## amorphous Ga2O3, 14 non-hydroxyl O atoms (those within 4 Å of the defect) at interstitial H (charge +1; as a hydroxyl; nearest metals Ga at 2.3 Å, Ga at 2.4 Å, Ga at 2.7 Å, Ga at 2.7 Å and Ga at 3.0 Å)
r2SCAN results
remark: not checked against measurements; a learned potential made the glass; without the cell's charged background, about 0.2 eV higher per unit of positive charge
mean initial-state O 1s binding-energy shift (relative to the same atoms without the defect): 0.20 eV

## amorphous Ga-Zn-O with Ga:Zn = 1:5, 12 O atoms (those within 4 Å of the defect) at an O vacancy (charge +2; the missing O was bonded to 1 Ga and 3 Zn; nearest metals Zn at 2.0 Å, Zn at 2.4 Å, Zn at 2.6 Å, Ga at 2.6 Å and Zn at 3.0 Å)
r2SCAN results
remark: not checked against measurements; a learned potential made the glass; without the cell's charged background, about 0.2 eV higher per unit of positive charge
mean initial-state O 1s binding-energy shift (relative to the same atoms without the defect): 0.16 eV

## amorphous In-Zn-O with In:Zn = 1:5, 11 O atoms (those within 4 Å of the defect) at interstitial H (charge -1; as H on metal; nearest metals Zn at 1.6 Å, Zn at 1.7 Å, Zn at 2.9 Å, Zn at 3.2 Å and Zn at 3.2 Å)
r2SCAN results
remark: not checked against measurements; a learned potential made the glass; usually not the lowest form at this charge; includes a lasting rearrangement of the glass; without the cell's charged background, about 0.2 eV higher per unit of positive charge
mean initial-state O 1s binding-energy shift (relative to the same atoms without the defect): -0.03 eV

## amorphous In-Zn-O with In:Zn = 1:2, 12 non-hydroxyl O atoms (those within 4 Å of the defect) at interstitial H (charge +1; as a hydroxyl; nearest metals Zn at 2.3 Å, Zn at 2.4 Å, Zn at 2.5 Å, In at 2.6 Å and Zn at 2.7 Å)
r2SCAN results
remark: not checked against measurements; a learned potential made the glass; includes a lasting rearrangement of the glass; without the cell's charged background, about 0.2 eV higher per unit of positive charge
mean initial-state O 1s binding-energy shift (relative to the same atoms without the defect): -0.05 eV